{"formula": "ruthenium monoaluminide (RuAl)", "sg": "Pm-3m, no. 221", "case": "Ar at a vacancy trap on the Al sublattice, Ar coordinated by 7 Al and 7 Ru, one Ru displaced from its lattice site onto the Al sublattice", "xc": "r2SCAN", "remark": "rough, from a coarse k-mesh", "relaxation volume [Å³]": 12.9}
{"formula": "beta-gallium sesquioxide", "sg": "C2/m, no. 12", "case": "Ni_Ga defect, octahedral Ga site, charge -1, 2 unpaired electrons, no free-carrier scattering, 1e20 defects/cm³, 300 K, relaxation-time approximation", "xc": "r2SCAN + T-matrix and Boltzmann transport", "remark": "this method missed its lab check on dopants that give free carriers; the defect's scattering is probably a little low; leaves out scattering by the defect's spin or reorientation", "phonon frequency (below which 50% of the heat is carried) [THz]": 2.3, "phonon mean free path (below which 50% of the heat is carried) [nm]": 83}
{"formula": "isolated Be⁰–Lu⁰ atom pair", "case": "lowest-energy spin-unrestricted solution found", "xc": "scalar-relativistic r2SCAN", "net number of unpaired spins (1.6 Å apart)": 1, "net number of unpaired spins (1.8 Å apart)": 3, "net number of unpaired spins (2 Å apart)": 3, "net number of unpaired spins (2.2 Å apart)": 3}
{"formula": "NH2/NH-terminated amorphous Si3N4 (4.3 NH2/nm², 4.3 NH/nm²)", "case": "reaction Mo(cht)(CO)3 → Mo(cht)(CO)2* + CO (Mo(cht)(CO)3 = tricarbonyl(cycloheptatriene)molybdenum), 1.16 nm² periodic slab, gas held at 10 Pa", "xc": "transition-state theory on rev-vdW-DF2//r2SCAN+rVV10", "remark": "this method missed its lab check on sticking probabilities; its edge-sharing tetrahedra may be unusually reactive; one patch of a glass that a learned potential made; the slab has a lower form", "log10 of the net rate per site in s⁻¹, ignoring competing reactions (150 °C)": -11.2, "log10 of the net rate per site in s⁻¹, ignoring competing reactions (250 °C)": -9.4, "log10 of the net rate per site in s⁻¹, ignoring competing reactions (350 °C)": -8.1, "log10 of the net rate per site in s⁻¹, ignoring competing reactions (450 °C)": -7.2}
{"formula": "the reaction Ti(NH2)Br3* → Ti(NH2)Br2* + Br* on N/Ti-terminated TiN(100)", "xc": "harmonic transition-state theory on optB88-vdW//rev-vdW-DF2", "remark": "the same calculation in rev-vdW-DF2 missed its lab check on barriers", "log10 of the forward rate constant in s⁻¹ (200 °C)": 3.6, "log10 of the forward rate constant in s⁻¹ (300 °C)": 5.2, "log10 of the forward rate constant in s⁻¹ (400 °C)": 6.4, "log10 of the backward rate constant in s⁻¹ (300 °C, per site at unit coverages)": 11.4}
{"formula": "otherwise H-covered diamond(001)-2×1", "case": "reaction C2H4(g) → C2H4* (addition to dangling bonds; one C atom bonds to the bare site) at a bare C atom, C-H at a neighbouring site, 1.01 nm² periodic surface cell", "xc": "ωB97M-V//r2SCAN+rVV10 with a CCSD(T) cluster correction", "remark": "not checked against measurements", "adsorption energy before reaction (negative if bound) [eV]": -0.21, "reaction energy (from the separated reactants to the product) [eV]": -1.16}
{"formula": "OH-terminated amorphous SiO2 (4.1 OH nm⁻²)", "case": "reaction O-H* + Ti(NMe2)4 → O-Ti(NMe2)3* + HNMe2 (Ti(NMe2)4 = tetrakis(dimethylamido)titanium), surface cell area 1.45 nm²", "xc": "r2SCAN+rVV10", "remark": "an unconfirmed saddle; one patch of a glass that a learned potential made; the saddle may be that of another motion; the slab has a lower form", "Bader charge of the reacting Ti atom at the transition state [e]": 2.07, "Bader charge of the reacting N atom at the transition state [e]": -1.18}
{"formula": "SiF2N(CH3)2 on Si-terminated tetragonal MoSi2(112)", "xc": "RPBE//rev-vdW-DF2", "remark": "the same calculation in rev-vdW-DF2 missed its lab check", "formation energy (against CH4(g), NH3(g), SiH4(g), HF(g) and H2(g)) [eV]": -0.86}
{"formula": "gas-phase reaction HfCp2Cl2 + cyclo[NHSiH2NHSiH2] → Hf(cyclo[NSiH2NHSiH2])Cp2Cl + HCl", "case": "second reactant: a molecular model of a silazane ring of two Si; surface modeled: silicon nitride", "xc": "transition-state theory with Eckart tunneling on PBE0-D3(BJ)//ωB97X-D3(BJ)", "remark": "not checked against measurements; a structure keeps a stray imaginary mode", "log10 of the rate constant in cm³ molecule⁻¹ s⁻¹ (100 °C, high-pressure limit)": -20.4, "log10 of the rate constant in cm³ molecule⁻¹ s⁻¹ (200 °C, high-pressure limit)": -18.7, "log10 of the rate constant in cm³ molecule⁻¹ s⁻¹ (300 °C, high-pressure limit)": -17.9, "log10 of the rate constant in cm³ molecule⁻¹ s⁻¹ (400 °C, high-pressure limit)": -17.5}
{"formula": "bare, unpassivated (001) surface of the C54 polymorph of TiSi2", "case": "C atom (bonded to 3 H and C; C-C 1.50 Å) of intact adsorbed acetylacetone (enol), coverage 0.64 × 10¹⁴ cm⁻²", "xc": "r2SCAN ΔSCF on r2SCAN+rVV10 geometries", "remark": "not checked against measurements; the thin slab distorts; the surface is metastable, as it has a lower form", "initial-state part of the C 1s shift (relative to C bonded to 3 H and C in gaseous Hacac, 1.50 Å from its heavy neighbour, after adding the adsorbate-free surface's work function) [eV]": 0.16}
{"formula": "reaction Sc(Me-amd)Cp2* + H* → Sc(Me-amd)(Cp)* + CpH* on Al/Sc-terminated Al3Sc(111)", "case": "Me-amd: N,N'-dimethylacetamidinate", "xc": "r2SCAN+rVV10//rev-vdW-DF2", "remark": "the same calculation in rev-vdW-DF2 missed its lab check; the path may rise further; only an estimate, as no saddle converged", "activation barrier from the separately adsorbed reactants [eV]": 1.53}
{"formula": "gaseous AsH2(NH2)", "xc": "PBE0-D3(BJ)", "dipole moment [D]": 1.23, "HOMO energy [eV]": -7.53, "theoretical HOMO-LUMO gap [eV]": 6.96, "zero-point energy [kJ/mol]": 109.4, "standard entropy at 298 K [J/(mol K)]": 273, "harmonic wavenumber of the strongest infrared band [cm-1]": 2118}
{"formula": "gaseous Ir(nacnac)3", "case": "nacnac: N,N'-dimethyl-2,4-pentanediiminato", "xc": "ωB97M-V//PBE0-D3(BJ)", "ground-state spin multiplicity": 1}
{"formula": "bare Ir(111)", "case": "Br atom (bonded to 3 Ir of the surface) of reacted HBr (split into Br (on Ir) and H (on Ir)), coverage 0.98 per nm²", "xc": "RPBE ΔSCF on r2SCAN+rVV10 geometries", "remark": "not checked against measurements; other products may be lower", "core-level Br 3d5/2 binding-energy shift (relative to Br bonded to H in gaseous HBr, after adding the adsorbate-free surface's work function) [eV]": -2.64}
{"formula": "clean Si0.75Ge0.25(001)-2×1, strained to the lattice of Si (−1.0%)", "case": "reaction AsH3(g) → AsH2* + H* (dissociative adsorption) at the two atoms of one dimer (bare Ge and bare Ge), 2.36 nm² cell", "xc": "HSE06-D3(BJ)//r2SCAN+rVV10", "remark": "r2SCAN+rVV10 missed its lab check on barriers; one random arrangement of the alloy; the adsorbed state is at another site", "activation barrier (from the adsorbed state) [eV]": 0.98}
{"formula": "O vacancy in amorphous Ga–Zn–O with a cation ratio Ga:Zn of 5:1", "case": "174-atom supercell, sample 4", "xc": "DD-PBE0", "remark": "a learned potential made the glass; not checked against measurements", "long-range migration barrier from the deepest site (charge +2) [eV]": 1.45}
{"formula": "non-crystalline In–Ga–Zn oxide with [In]:[Ga]:[Zn] = 4:2:3", "case": "Ga atom (bonded to 4 O at 1.85 to 1.92 Å) (the higher in coupling of 2 such), quenched, defect-free, sample ID 2", "xc": "LAK on r2SCAN geometries", "remark": "such values missed their lab check; a learned potential made the glass", "quadrupole coupling C_Q of ⁷¹Ga [MHz]": 15.9}
{"formula": "free-standing (100) slab of tetragonal (P42/nmc) Hf0.5Zr0.5O2 with 8 cation layers", "case": "indices defined for lattice constants 3.6, 3.6, 5.2 Å, hafnium and zirconium occupying alternate planes, double-sided adsorption with 1 H2O per side in a 37 Å² cell", "xc": "r2SCAN on r2SCAN+rVV10 geometries", "remark": "the same calculation in r2SCAN+rVV10 missed its lab check; it may have no barrier to the lower form; rough, as the bare film leaves this phase; only metastable", "energy change from the bare film (per H2O taken up, negative if favorable) [eV]": -1.447}
{"formula": "gaseous AlCl(NH3)", "case": "name: amminechloroaluminium", "xc": "ωB97M-V without VV10//ωB97X-D3(BJ)", "dipole moment [D]": 5.07}
{"formula": "rhombohedral LaAlO3", "sg": "R-3c", "case": "interstitial Na", "xc": "DD-RSH-CAM", "remark": "this charge state isn't settled", "distance from the Na atom to its nearest neighbour, O (charge +1) [Å]": 2.02, "distance from the Na atom to its nearest neighbour, O (charge 0) [Å]": 2.03}
{"formula": "H-terminated Ge(110) (apart from the reaction site)", "case": "band of the wag of PH2 bonded to Ge (one mode per cell) at the reacting site after the step PH3(g) → PH2* + H* (at two bonded surface atoms (bare Ge and bare Ge)), 1.4 nm² surface cell", "xc": "PBEsol", "remark": "the product may have lower forms", "harmonic wavenumber [cm-1]": 607}
{"formula": "gas-phase dissociative ionization e⁻ + HfH(vinyl)3 → Hf(vinyl)3⁺ + H + 2 e⁻", "xc": "CCSD(T)//ωB97X-D3(BJ)", "remark": "not checked against measurements", "thermochemical threshold energy at 0 K [eV]": 9.03}
{"formula": "amorphous SiOCN with 11% H (modelled as Si40O40N18C10H14)", "case": "one HCl molecule, at one cell's bottleneck, in a ring of 9 Si, 2 C, 4 N and 3 O atoms, centred 1.8 Å from the nearest atom of the undisturbed glass, closest contact H to H 1.91 Å, at the transition state", "xc": "r2SCAN+rVV10", "remark": "the glass is a bond-switching model; for the intact gas, which may also react with the glass", "Bader charge of the molecule [e]": 0.02, "bond length in the molecule [Å]": 1.286, "largest displacement of an atom of the glass [Å]": 1.46, "strain energy of the glass [eV]": 0.72}
{"formula": "monoclinic HfO2", "sg": "P21/c", "case": "C on O's site next to interstitial F, charge 0, spin 1/2, on the O site with 3 Hf at a mean 2.08 Å, about C1 symmetry, nucleus: O with 4 Hf at 2.11 to 2.26 Å, 2.95 Å from the atom with the most spin", "xc": "r2SCAN on HSE06 geometries", "remark": "a lower, rearranged state exists", "quadrupole coupling eQVzz/h of ¹⁷O [MHz]": -0.92, "net spin on the atom (in its Voronoi cell) [electrons]": 0.023}
{"formula": "gas-phase reaction Ti(iPr)(OMe)3 → TiH(OMe)3 + propene", "xc": "transition-state theory on r2SCAN-D4//PBE0-D3(BJ)", "remark": "not checked against measurements", "log10 of the high-pressure rate constant in s⁻¹ (200 °C)": -3.0, "log10 of the high-pressure rate constant in s⁻¹ (300 °C)": -0.2, "log10 of the high-pressure rate constant in s⁻¹ (400 °C)": 1.8}
{"formula": "InAs (space group F-43m) doped with 5.6×10²⁰ cm⁻³ Be occupying 3.12% of the In sublattice", "case": "neutral dopants in a periodic supercell, lattice constants fixed at the undoped r2SCAN+rVV10 values, without SOC", "xc": "HSE06 on r2SCAN geometries", "remark": "not checked against measurements", "shift of the valence band edge on doping (aligned at the host's cores) [eV]": 0.049, "spectral weight kept by the valence band edge [%]": 98, "share of the valence band edge on Be [%]": 0.3, "shift of the conduction band edge on doping (aligned at the host's cores) [eV]": 0.064, "spectral weight kept by the conduction band edge [%]": 100, "share of the conduction band edge on Be [%]": 1.1}
{"formula": "surface reaction RuO4_ads → RuO3_ads + O_ads on Ru(0001) with 5.9 × 10¹⁴ cm⁻² of preadsorbed CO", "case": "supercell area of 1.02 nm²", "xc": "RPBE//rev-vdW-DF2", "remark": "the clean surface's value is doubtful", "energy of the transition state less that on the clean surface, both relative to the gas [eV]": 1.30}
{"formula": "hydroxylated hexagonal La2O3(0001), with 10.0 OH per nm²", "case": "O atom (in ClMoO2; bonded to Mo, and to La of the surface; accepting an H bond from O) of the adsorbed product of the step O-H* + MoO2Cl2 → O-MoO2Cl* + HCl, coverage 0.83 per nm²", "xc": "r2SCAN ΔSCF on r2SCAN+rVV10 geometries", "remark": "not checked against measurements; one of several forms of this termination; the surface is metastable, as it has a lower form; the product may have lower forms", "initial-state part of the O 1s shift (relative to O bonded to Mo in gaseous MoO2Cl2) [eV]": -2.72}
{"formula": "F_ad on TiAl(110) (γ phase, Al-terminated)", "xc": "rev-vdW-DF2", "remark": "this method missed its lab check", "adsorption energy (negative if bound) [eV]": -5.36, "formation energy (against HF(g) and H2(g)) [eV]": -1.47}
{"formula": "Si(100)-(2×1) passivated with one H per dimer atom (two per dimer)", "case": "etch step (*Si)2(*SiH)SnF + HF(g) + H2O(g) → (*Si)(*SiH)SnF2 + *SiH + H2O(g) (HF breaking the Sn-Si back bond, with H2O as the proton's relay; Sn in place of the reacting Si atom), 1.18 nm² supercell", "xc": "transition-state theory on ωB97M-V//r2SCAN+rVV10", "remark": "r2SCAN+rVV10 missed its lab check on barriers", "log10 of the rate constant of crossing the barrier in s⁻¹ (from the adsorbed state, 25 °C)": -18.0, "log10 of the rate constant of crossing the barrier in s⁻¹ (from the adsorbed state, 250 °C)": -5.2, "log10 of the rate constant of crossing the barrier in s⁻¹ (from the adsorbed state, 600 °C)": 1.7}
{"formula": "YPtSn", "sg": "Pnma, no. 62", "case": "structure optimized with r2SCAN, axes chosen so that c > a > b", "xc": "HSE06 + Boltzmann transport with a constant relaxation time", "remark": "the same calculation in r2SCAN missed its lab check on Hall coefficients for a constant mean free path; a component's sign depends on the scattering that is assumed; so anisotropic that a polycrystal's value can lie far from the mean", "ordinary weak-field Hall coefficient at 295 K (negative if electron-like) (field along a) [×10⁻¹⁰ m³/C]": 8.49, "ordinary weak-field Hall coefficient at 295 K (negative if electron-like) (field along b) [×10⁻¹⁰ m³/C]": 0.470, "ordinary weak-field Hall coefficient at 295 K (negative if electron-like) (field along c) [×10⁻¹⁰ m³/C]": 4.60, "ordinary weak-field Hall coefficient at 295 K (negative if electron-like) (averaged over directions) [×10⁻¹⁰ m³/C]": 4.52}
{"formula": "the reaction CH3CCCCH2* + O* → CH3CCCCH* + OH* on Mo(110)", "xc": "harmonic transition-state theory on optB88-vdW//rev-vdW-DF2", "remark": "the same calculation in rev-vdW-DF2 missed its lab check on barriers", "log10 of the forward rate constant in s⁻¹ (200 °C, per site at unit coverages)": -0.3, "log10 of the forward rate constant in s⁻¹ (300 °C, per site at unit coverages)": 2.0, "log10 of the forward rate constant in s⁻¹ (400 °C, per site at unit coverages)": 3.7, "log10 of the backward rate constant in s⁻¹ (300 °C, per site at unit coverages)": 6.4}